Simulation summary

| Compound | Symmetry | Case | Theory | Result |
|---|---|---|---|---|
| SSe3Zn4 | P3m1 | (11-20) surface plane, thickness t = 5.9 Å | DFT-HSE06 | mean distance to the nearest neighbour 2.365 Å; distance between the film's outermost nuclei 4.316 Å; shortest distance between two atoms 2.257 Å |
| MoTaW2 | Immm | (010) surface plane, thickness t = 4.5 Å | DFT-r2SCAN | mean distance to the nearest neighbour 2.621 Å; distance between the film's outermost nuclei 2.327 Å; shortest distance between two atoms 2.559 Å |
| Y4PdZn2Al | R-3m | (10-10) surface, 4.3 Å film | DFT-r2SCAN | mean distance to the nearest neighbour 2.870 Å; distance between the film's outermost nuclei 3.411 Å; shortest distance between two atoms 2.726 Å |
| RhTa8 | - | (110) surface slab, ~14 Å thick, outermost Ta replaced by V | DFT-PBEsol | mean distance to the nearest neighbour 2.633 Å; height between the outermost atoms 10.86 Å; distance from a replaced site to the nearest atom of the rest of the film 2.488 Å |
| In2Se | Cmcm | (001) surface plane, thickness t = 12.0 Å | DFT-r2SCAN | mean distance to the nearest neighbour 2.857 Å; distance between the film's outermost nuclei 9.707 Å; shortest distance between two atoms 2.820 Å |
| OPdSc3 | I4/mcm | (100) surface plane, thickness t = 12.1 Å | DFT-r2SCAN | mean distance to the nearest neighbour 2.296 Å; distance between the film's outermost nuclei 11.22 Å; shortest distance between two atoms 2.155 Å |
| Ag2GeSr2 | - | (010) surface slab, ~12 Å thick, indexed on the ordered crystal's axes, outermost Ag replaced by Au | DFT-PBEsol | mean distance to the nearest neighbour 2.863 Å; height between the outermost atoms 10.66 Å; distance from a replaced site to the nearest atom of the rest of the film 2.605 Å |
| Sc5Pd4Au | P4/mmm | (101) surface, 12.8 Å film | DFT-r2SCAN | mean distance to the nearest neighbour 2.762 Å; distance between the film's outermost nuclei 12.05 Å; shortest distance between two atoms 2.691 Å |
| Pd5Se | C2/m | (100) surface plane, thickness t = 7.7 Å | DFT-r2SCAN | mean distance to the nearest neighbour 2.515 Å; distance between the film's outermost nuclei 6.380 Å; shortest distance between two atoms 2.367 Å |
| AgPdSr2 | P21/m | (010) surface plane, thickness t = 6.9 Å | DFT-r2SCAN | mean distance to the nearest neighbour 2.969 Å; distance between the film's outermost nuclei 4.612 Å; shortest distance between two atoms 2.729 Å |
| MgRhRuZr | F-43m | (110) surface plane, thickness t = 6.7 Å | DFT-r2SCAN | mean distance to the nearest neighbour 2.671 Å; distance between the film's outermost nuclei 4.880 Å; shortest distance between two atoms 2.645 Å |
| AlMoRu | I4mm | (110) surface plane, thickness t = 10.4 Å | DFT-r2SCAN | mean distance to the nearest neighbour 2.557 Å; distance between the film's outermost nuclei 8.578 Å; shortest distance between two atoms 2.518 Å |
| C3SiTa2W2 | C2/m | (010) surface plane, thickness t = 6.1 Å | DFT-PBEsol | mean distance to the nearest neighbour 2.093 Å; distance between the film's outermost nuclei 5.648 Å; shortest distance between two atoms 1.947 Å |
| CoNi | - | (001) surface slab, ~8 Å thick ({10-11} of the parent hexagonal lattice), outermost Co replaced by Ir | DFT-PBEsol | mean distance to the nearest neighbour 2.412 Å; height between the outermost atoms 6.079 Å; distance from a replaced site to the nearest atom of the rest of the film 2.400 Å |
| AsBaPd | - | (11-20) surface slab, ~9 Å thick, outermost Pd replaced by Co | DFT-PBEsol | mean distance to the nearest neighbour 2.625 Å; height between the outermost atoms 6.491 Å; distance from a replaced site to the nearest atom of the rest of the film 2.252 Å |
| Y4ScAg5 | P4/mmm | (110) surface, 5.0 Å film | DFT-r2SCAN | mean distance to the nearest neighbour 2.880 Å; distance between the film's outermost nuclei 2.591 Å; shortest distance between two atoms 2.745 Å |
| MgPdSr | - | (100) surface slab, ~8 Å thick, outermost Pd replaced by Ni | DFT-PBEsol | mean distance to the nearest neighbour 2.748 Å; height between the outermost atoms 6.124 Å; distance from a replaced site to the nearest atom of the rest of the film 2.445 Å |
| alpha-P2W | - | (010) surface plane, thickness t = 6.3 Å | DFT-r2SCAN | mean distance to the nearest neighbour 2.379 Å; distance between the film's outermost nuclei 4.850 Å; shortest distance between two atoms 2.215 Å |
| Si2TiW | Pmn21 | (100) surface plane, thickness t = 4.0 Å | DFT-r2SCAN | mean distance to the nearest neighbour 2.505 Å; distance between the film's outermost nuclei 2.380 Å; shortest distance between two atoms 2.504 Å |
| FeIrB | - | (100) film, about 8 Å thick (on the ordered crystal's own axes), with Ru for the outermost Fe | DFT-PBEsol | mean distance to the nearest neighbour 2.055 Å; height between the outermost atoms 7.265 Å; distance from a replaced site to the nearest atom of the rest of the film 2.084 Å |
| PdTa | P4/mmm | (110) surface plane, thickness t = 7.9 Å | DFT-r2SCAN | mean distance to the nearest neighbour 2.738 Å; distance between the film's outermost nuclei 5.795 Å; shortest distance between two atoms 2.732 Å |
| Co3Ga2V | P4/mmm | (101) surface plane, thickness t = 10.4 Å | DFT-r2SCAN | mean distance to the nearest neighbour 2.386 Å; distance between the film's outermost nuclei 9.577 Å; shortest distance between two atoms 2.253 Å |
| NbCuAl | I4mm | (110) surface, 12.2 Å film | DFT-r2SCAN | mean distance to the nearest neighbour 2.554 Å; distance between the film's outermost nuclei 10.36 Å; shortest distance between two atoms 2.433 Å |
| PRuSe | P21/c | (010) surface plane, thickness t = 11.8 Å | DFT-r2SCAN | mean distance to the nearest neighbour 2.340 Å; distance between the film's outermost nuclei 10.51 Å; shortest distance between two atoms 2.269 Å |
| CZr3 | - | (11-20) surface slab, ~8 Å thick, outermost Zr replaced by Ta | DFT-PBEsol | mean distance to the nearest neighbour 2.382 Å; height between the outermost atoms 6.309 Å; distance from a replaced site to the nearest atom of the rest of the film 2.072 Å |
| Pd5V | Cmmm | (100) surface plane, thickness t = 3.8 Å | DFT-r2SCAN | mean distance to the nearest neighbour 2.511 Å; distance between the film's outermost nuclei 2.802 Å; shortest distance between two atoms 2.442 Å |
| Hf2ZrTaSi2 | Fmm2 | (110) surface, 8.9 Å film | DFT-r2SCAN | mean distance to the nearest neighbour 2.669 Å; distance between the film's outermost nuclei 7.715 Å; shortest distance between two atoms 2.535 Å |
| Al4GaN5 | I-4 | (100) surface plane, thickness t = 7.0 Å | DFT-HSE06 | mean distance to the nearest neighbour 1.847 Å; distance between the film's outermost nuclei 6.516 Å; shortest distance between two atoms 1.814 Å |
| HfTaSnSe6 | Cm | sheet, 2 layers | r2SCAN+D3(BJ) | mean distance to the nearest neighbour 2.624 Å; height between the outermost atoms 9.401 Å; mean spacing of the layers 6.176 Å |
| Ga2MnRh3 | P-3m1 | (11-20) surface plane, thickness t = 8.5 Å | DFT-PBEsol | mean distance to the nearest neighbour 2.529 Å; distance between the film's outermost nuclei 6.509 Å; shortest distance between two atoms 2.497 Å |
| S3SeSnZr | Pmn21 | 2D form, 5 monolayers | HSE06+D3 | mean distance to the nearest neighbour 2.566 Å; height between the outermost atoms 27.85 Å; mean spacing of the layers 6.194 Å |
| MnTiW2 | P4/nmm | (100) surface plane, thickness t = 8.6 Å | DFT-r2SCAN | mean distance to the nearest neighbour 2.529 Å; distance between the film's outermost nuclei 6.610 Å; shortest distance between two atoms 2.405 Å |